Computed values

formula & system & method & remark & final-state (screening) part of the O 1s shift (relative to the substrate's own line) [eV] \\
\hline
hydroxylated wurtzite ZnO(0001), with 5.6 bridging OH per nm² & surface O atom (bonded to H and 2 Zn; accepting an H bond from O; 0.2 Å above the adsorbate-free surface's top heavy atom) beside the adsorbed product of the step O-H* + SnMe(NMe2)3 → O-SnMe(NMe2)2* + HNMe2, coverage 0.92 per nm² & r²SCAN ΔSCF on r²SCAN+rVV10 geometries & its lab check passed, but had no case like this; the slab has an unscreened polarization field; the product may have lower forms & 0.99 \\